PBEsol+DMFT gives a neutral In-on-Mn antisite in V6MnIn (space group Pm-3) (32-atom cell) a largest persistent d-electron local moment in the paramagnet of 0.261 Bohr magnetons and a largest equal-time local magnetic moment of any d shell of 2.047 Bohr magnetons. PBEsol+DMFT gives tetragonal Ba3Cu2O6 (space group I4/mmm) a largest persistent d-electron local moment in the paramagnet of 0.232 Bohr magnetons, a largest equal-time local magnetic moment of any d shell of 0.910 Bohr magnetons and a mass enhancement m*/m of 1.357.